DFT results

compound & symmetry & system & theory & remark & result \\
\hline
VTaGe & P4/nmm & neutral antisite Ge on the vanadium sublattice (Ge$_{V}$), 24 atoms per supercell, pure elements as reference & PET-OMat-S (machine-learned potential) & - & defect formation energy 1.55 eV \\
SnSi3S6 & R3 & - & HSE06 & - & electron effective mass 0.67 m₀ \\
Y4AgSeS2 & P2/m & - & HSE06 & - & near-Fermi-level density of states (DOS, window half-width ≈ 0.4 eV) 0.450 states/eV per atom \\
FePTe & P2$_{1}$/c & neutral Te-site vacancy (V$_{Te}$), 36 atoms per supercell & LDA & - & net spin magnetic moment per cell 2 Bohr magnetons; maximum spin magnetic moment on a single atom 0.935 Bohr magnetons \\
Rb2PdF3Br & Amm2 & - & r2SCAN & doubtful & hole eff. mass (directional harmonic avg.) 2.393 m₀ \\
V$_{3}$Sr$_{2}$BaO$_{9}$ & P-3m1 & - & r2SCAN & - & ΔH$_{f}$ -2.99 eV per atom \\
AlCuF$_{6}$ & R-3 & neutral Al-site vacancy (V$_{Al}$), 32 atoms per supercell, pure elements as reference & r2SCAN & - & defect formation energy 18.07 eV \\
hafnium disulfide & C2/m & - & GLLB-SC & - & hole eff. mass (directional harmonic avg.) 0.898 m₀ \\
Ga4Al3As4Sb3 & P1 & C substituting for As (site 3 of 4), 1 in 8 & PBEsol & doubtful & substitution energy E$_{sub}$ 2.33 eV \\
Al$_{2}$Ti & Cmmm & Sb-on-Ti substitution (Sb$_{Ti}$), on 1 of 12 sublattice sites & HSE06 & - & substitution energy E$_{sub}$ 2.89 eV \\
AlIr$_{2}$W & P4/mmm & - & r2SCAN+D3(BJ)-ATM & - & near-Fermi-level density of states (DOS, window half-width ≈ 0.4 eV) 0.259 states/eV per atom \\
In$_{2}$Sc$_{3}$Te$_{6}$ & C2/m & - & r2SCAN & - & minimum nearest-neighbour distance 2.912 Å \\
W$_{3}$TaSe$_{6}$Te$_{2}$ & P3m1 & As-on-Se substitution (As$_{Se}$) (site 6 of 6), on 1 of 18 sublattice sites & HISS & - & near-Fermi-level density of states (DOS, window half-width ≈ 0.4 eV) 0.241 states/eV per atom \\
Sb$_{2}$SnSe$_{5}$ & P1 & - & rev-vdW-DF2 & - & theoretical band gap 0.96 eV \\
InB$_{4}$Sb$_{5}$ & Cm & neutral Sb-site vacancy (V$_{Sb}$) (next to 2 B), 30 atoms per supercell, pure elements as reference & r2SCAN+SOC & doubtful: it includes the strain energy of another functional's geometry & defect formation energy 0.77 eV \\
InNb$_{6}$S$_{8}$ & P3 & - & PBEsol & - & bulk modulus 110 GPa \\